Calculated properties

## Au3InGaSb [P21/m]
HSE06 results
N(E) within ~0.4 eV of EF: 0.310 states/eV per atom

## Ir5Pt [Cmmm]
PET-OMat-S (machine-learned potential) results
volume per atom: 14.7 Å^3/atom

## triclinic InAl5PAs5 [P1]
r2SCAN results
a: 4.042 Å
length of lattice vector b: 8.072 Å
lattice parameter c: 9.028 Å

## In2SeS [P63mc], Al substituting for In (site 1 of 4), 1 in 24
DD-RSH-CAM results
theoretical width of the largest electronic gap close to EF: 1.732 eV
theoretical energy of the lowest unoccupied state relative to the highest occupied state: 1.732 eV

## cubic GaPt3Ag12 [Im-3m]
PET-MAD-S 1.6 (machine-learned potential) results
polycrystalline shear wave velocity: 1.625 km s⁻¹
θD from elastic constants: 212.7 K

## monoclinic WMo2S5Te [Cm], two-dimensional (2D) nanosheet, 1 layer
MGGAC results
remark: doubtful
electron affinity (EA): 3.97 eV

## orthorhombic WMoSSe3 [Pmm2], P dopant on a S site (P_{S}), 1 in 8
r2SCAN results
remark: doubtful: it includes the strain energy of another functional's geometry
energy of substitution: 1.75 eV

## BaAg2GeS4 [I222], neutral Ge vacancy, 32-atom cell, from the pure elements
r2SCAN results
defect formation enthalpy ΔHf: 4.04 eV

## tetragonal MgCdZn2O4 [I-4m2]
HSE06 results
theoretical band gap: 1.83 eV

## monoclinic Mg2Cd4SSe5 [Pm], neutral Se vacancy defect (v_{Se}) (site 3 of 5), 48-atom cell, from the pure elements
PBEsol results
defect formation enthalpy ΔHf: 2.76 eV

## orthorhombic CdTe [Pbca], (010) surface plane, 18.4 Å film
HSE06 results
theoretical minimum direct band gap: 2.027 eV
lab value: bulk CdTe (cubic, F-43m): band gap = 1.45 eV

## tetragonal TiTa2NbC4 [I-4m2], (100) surface plane, 11.0 Å film
HSE06 results
remark: doubtful: it includes the strain energy of another functional's geometry
surface energy γ: 1.77 J m-2

## trigonal SrMgAl4 [P-3m1], Ag dopant on a Mg site (Ag_{Mg}), 1 in 9
TM results
remark: doubtful: it includes the strain energy of another functional's geometry
energy of substitution: 0.55 eV

## cubic Tl2VF6 [Fm-3m]
PBEsol results
volume per atom: 16.8 Å^3/atom

## rhombohedral CrZrCN [R3m], (11-20) surface plane, 7.9 Å film
PBEsol results
remark: not the ground state; doubtful
work function Φ: 3.19 eV

## rhombohedral NiGeO3 [R-3], (0001) surface plane, 4.5 Å film
vdW-DF-cx results
net spin moment: 0.40 μ_B/atom